Task: estimate the transition-state theory on r2SCAN+rVV10 (no better than guessing on published processes) result for the initial uptake of tetrakis(tert-butoxo)hafnium with no inhibitor on non-crystalline WO$_3$ bearing 4.1 surface OH per nm² to mimic the native oxide of W metal in comparison with non-crystalline HfO$_2$ bearing 6.7 surface OH per nm² (P$_{prec}$ = 10 Pa) (remark: this method missed its lab check on sticking probabilities; first steps on ideal surfaces, not a film's selectivity; one patch of a glass that a learned potential made; this approach missed its lab check on selectivity; uptake on oxidised W may be too high).
Answer: log10(rate on oxidised W / rate on HfO$_2$) at 150 °C 0.0, log10(rate on oxidised W / rate on HfO$_2$) at 250 °C 0.0 and log10(rate on oxidised W / rate on HfO$_2$) at 350 °C 0.0